DFT results

Calculations on CoNi2Pd (Cmmm) with EAM (force field) yield a VRH shear modulus G of 59.42 GPa, a Young's modulus (Voigt–Reuss–Hill average) of 158.7 GPa, a Poisson's ratio (Hill) of 0.336, a v_L (polycrystal) of 4.981 km s⁻¹, a v_t (polycrystal) of 2.477 km s⁻¹ and a θ_D^el of 360.3 K.
Calculations on Pt2NBr (P-4m2) with DFT (PBEsol) yield a VRH shear modulus G of 19.13 GPa, a Young's modulus (Voigt–Reuss–Hill average) of 54.87 GPa, an elastic modulus C11 of 185.2 GPa, an elastic modulus C12 of 79.96 GPa, an elastic modulus C13 of 127.2 GPa and an elastic modulus C33 of 261.2 GPa.